Task: estimate the rev-vdW-DF2 result for Ni₅Ba₂Ge₄ [#12] (-0.8% biaxial strain parallel to (010)).
Answer: average DOS within approximately ±0.4 eV of the Fermi level 0.592 states/eV per atom

Task: estimate the PBEsol result for InGa3AlP5 [R3m] (remark: doubtful).
Answer: direction-averaged optical dielectric constant 10.24 and directionally averaged long-wavelength refractive index 3.200

Q: What does vdW-DF-cx give for ordered Na₀.₅Li₀.₅FeF₃ [#38] (FM)?
A: The volume per atom is 10.9 Å³/atom.

Task: estimate the PET-OMAD-S (machine-learned potential) result for CuAu-ordered AlInAs2 [P-4m2] (-0.8% uniaxial strain along [110]).
Answer: total energy per atom referenced to zero strain 0.266 meV per atom and uniaxial stress σ (positive in tension) -0.403 GPa

Q: What does PBEsol give for PdCo2 [P63/mmc]?
A: The formation energy from the elements is 0.23 eV atom⁻¹.

Experiment gives Nb (Im-3m) a C11 of 247 GPa (bcc), a C12 of 132 GPa (single crystal, 298 K) and a C44 of 28.73 GPa (bcc, single crystal, 300 K, adiabatic).
Q: What does MACE-MPA-0 (machine-learned potential) give for body-centered cubic niobium?
A: The elastic stiffness c11 is 233.4 GPa, the elastic stiffness c12 is 120.2 GPa and the elastic stiffness c44 is -16.70 GPa.

Q: What does PBE give for ZrLi₈O₆ [#148]?
A: The computed lowest direct bandgap is 5.219 eV.

Experimentally, ZrO2 (cubic fluorite, Fm-3m) at ambient pressure has a band gap of 5.8 eV (indirect).
Q: What does r2SCAN give for cubic zirconia (pressurized to 3 GPa)?
A: The computed E_g is 4.02 eV.

Experiment gives Si (Fd-3m) at ambient pressure a smallest direct gap of 3.37 eV (298 K).
Q: What does PBEsol give for diamond-cubic silicon (pressurized to 8 GPa)?
A: The computed lowest direct bandgap is 2.544 eV.

Task: estimate the PBE+U result for Mn₃MoSr₄O₁₂ [#123].
Answer: unit-cell edge length a 5.616 Å and c-axis lattice parameter 7.814 Å

Q: What does PBEsol give for wurtzite aluminum nitride [#186] (under uniaxial strain of +1.2% in the [0001] direction)?
A: The total energy per atom referenced to zero strain is 1.445 meV per atom and the uniaxial stress σ (positive in tension) is 3.834 GPa.

Q: What does PBE+D3(BJ) give for ordered Nb₀.₅Ta₀.₅SSe [#156] (+3% biaxial strain parallel to (0001))?
A: The unit-cell edge length a is 3.463 Å, the c-axis lattice parameter is 12.05 Å, the calculated density is 6.576 g/cc, the average nearest-neighbor distance ⟨d_NN⟩ is 2.527 Å, the minimum distance from S to its nearest neighbors is 2.473 Å and the longest S–X distance (X = first-shell neighbor) is 2.481 Å.

Task: estimate the PBE result for a two-dimensional structure of cadmium bromide (in the CdCl₂ lattice).
Answer: electron affinity 3.81 eV

Q: What does PET-OMat-S (machine-learned potential) give for ordered In₀.₄Ga₀.₄Al₀.₂P [#160]?
A: The formation energy from the elements is -0.36 eV atom⁻¹.

Task: estimate the r2SCAN result for MoRu3 [P63/mmc] (+3% biaxial strain in the (0001) plane, other dimensions held).
Answer: average nearest-neighbor distance ⟨d_NN⟩ 2.702 Å, minimum distance from Ru to its nearest neighbors 2.702 Å and longest Ru–X distance (X = first-shell neighbor) 2.822 Å

Q: What does r2SCAN give for copper gallium sulfide [#38]?
A: The total energy with respect to the I4̄2d-ordered phase is 99.55 meV per atom.

Q: What does PBE give for GeSi₅C₆ [#156] (in the PbSi₅C₆ lattice)?
A: The computed lowest direct bandgap is 3.062 eV.

Task: estimate the SevenNet-0 (machine-learned potential) result for ordered PbHf₀.₅Ti₀.₅O₃ [#99] (remark: without LO-TO splitting).
Answer: ω_max(Γ) 737 1/cm

Task: estimate the PBE+D3(BJ) result for HfSnS₄ [#156] (in the SnPtS₄ lattice).
Answer: electron effective mass 0.53 m_e

Q: What does GFN1-xTB (tight binding) give for MoSSe [#8] (remark: doubtful: it relaxed to a cell whose proportions differ from the given one's by over 8%)?
A: The electron effective mass is 0.87 m_e.

Q: What does vdW-DF-cx give for selenium [#152]?
A: The lowest ω_opt(Γ) (< 0 if imaginary) is 128.6 1/cm.

Q: What does r2SCAN give for silver aluminum telluride [#156]?
A: The average DOS within approximately ±0.2 eV of the Fermi level is 0.102 states/eV per atom.

Q: What does revPBE give for ordered Sn₀.₁₂₅Si₀.₈₇₅C [#156]?
A: The computed lowest direct bandgap is 2.639 eV.

Task: estimate the rev-vdW-DF2 result for SnZn₄Se₄Te [#160].
Answer: volume per atom 25.9 Å³/atom